DFT results

TiGeO4 (I-4m2) by DFT (r2SCAN) → net moment 0.00 μB/atom
Ba3PbBi4O12 (P1) by hybrid DFT (HSE06) → calculated band gap 0.67 eV
Ag3Mg2TaO6 (C2/m) by DFT (r2SCAN) → net moment 0.00 μB/atom
Ac2AsS (R-3m) by DFT (r2SCAN) → bulk modulus 69 GPa